Computed values

Formula, Space group, System, Functional, Remark, Substitution energy E_sub [eV]
tetragonal VIr, -, "Sb incorporated on the Ir sublattice, substitution level 1/16", SG4, -, 0.65
Pb5SnTe6, P-3m1, "In substituting for Pb (site 1 of 3), 1 in 15", BEEF-vdW, doubtful: it includes the strain energy of another functional's geometry, 0.52
TiRu5Si4, "P4/mmm, tetragonal", "Bi incorporated on the Si sublattice (site 2 of 2), substitution level 1/16", r2SCAN+D3(BJ), -, 4.51
Zr3NbCu2, "P4/mmm, tetragonal", "Ta incorporated on the Nb sublattice, substitution level 1/4", SG4, -, 0.08
Mo6TlS8, "R-3, rhombohedral", "Se incorporated on the S sublattice (3-fold site), substitution level 1/16", PBEsol, -, 0.60
Hf3Si2, P4/mbm, "Cd substituting for Hf (6-fold site), 1 in 18", HSE06, -, 3.04
Ti6Ni7Al16, Fm-3m, "Co substituting for Ni (site 1 of 2), 1 in 7", optB88-vdW, doubtful: it includes the strain energy of another functional's geometry, -0.06
CdZnGeO4, "Imma, orthorhombic", "Sb incorporated on the Zn sublattice, substitution level 1/4", LDA, doubtful: it includes the strain energy of another functional's geometry, 2.93